Within DFT-PBEsol, Al₄GaP₅ (I-4, tetragonal) (remark: doubtful) is found to have an electron band mass of 0.33 m₀.
The (001) surface of monoclinic HfO2 (P21/c) (5.2 Å film) was studied in DFT-PBEsol, where its VBM depth below vacuum equals 7.18 eV.
Within DFT-PBEsol, the (110) surface of W3Mo2 (C2/m) (8.4 Å film) is found to have an average nearest-neighbor distance of 2.586 Å, a film thickness measured between the outermost atomic centers of 7.204 Å and a minimum interatomic distance of 2.517 Å.
Within DFT (LDA), GeSi₅Sn₂ (Pm, monoclinic) (remark: doubtful: the gap is so narrow that the bands may be inverted) is found to have a hole effective mass mh* harmonically averaged over directions of 0.139 m₀.
Within DFT-PBE, BaO₂Sr (R-3m, rhombohedral) is found to have a unit-cell parameter a of 3.802 Å, a cell parameter along the c axis of 18.71 Å, a calculated density of 5.464 g/cc, an average nearest-neighbor distance of 2.667 Å and a minimum interatomic distance of 2.641 Å.
Within DFT-PBE, the (10-10) surface of TaMoN2 (P-3m1) (10.0 Å film) is found to have a surface formation energy of 1.95 J/m².
Within PBE+D3(BJ), NbSTe (R3m, rhombohedral) is found to have a volume per atom of 21.7 Å³ per atom.
Within SevenNet-l3i5 (machine-learned potential), K₃O₂S (P3, trigonal) is found to have a maximum zone-centre vibrational frequency of the computational cell of 817.4 cm-1.
Within DFT-PBE, La substituting for Cd in CdZn2O3 (P3m1) (1 in 4) is found to have a substitution energy of -4.47 eV.
Within DFT-PBEsol, the neutral point defect v(In) in zinc-blende AsIn (32-atom cell) (remark: doubtful) is found to have a total spin magnetic moment of the cell of 0.339 μ_B and a maximum spin magnetic moment on a single atom of 0.020 μ_B.
Within RPBE, CoNiSi₄ (P4/mmm, tetragonal) (under -2% of biaxial strain in the (001) plane) is found to have a DOS within ~0.4 eV of EF of 0.185 states/eV per atom.
Zr3SnSi4S2O14 (Pm) was studied in DFT (LDA), where its electron band mass equals 0.77 m₀.